DFT results

* KYSeS in C2/m, monoclinic: vdW-DF2 energy of mixing ΔE_mix (reference states: KYS2 and KYSe2, both in space group P-3m1) 6.999 meV atom⁻¹